Computed values

Within HSE06, ZnInAsS [R3m] is found to have a mass per unit volume of 4.868 g cm⁻³, an average nearest-neighbour interatomic distance of 2.478 Å, a unit-cell edge length a of 4.125 Å, a c of 19.95 Å and a ⟨dNN⟩ (S site, 4-fold coordination) of 2.503 Å.
Within DSH, K2AcScSe4 [P2/m] (on the lattice of K2AcYSe4) is found to have a computed energy band gap of 3.56 eV.
SnGe₃Si₆ [#44] (biaxial ε∥ = +3%, (100) plane) was studied in HSE06, where its computed Eg (direct) equals 0.435 eV, its strain energy equals 22.78 meV per atom and its mean in-plane stress (negative in compression) equals 5.269 GPa.
AuPd2Zn [I4/mmm] was studied in r2SCAN, where its average volume per atom equals 15.2 Å3/atom.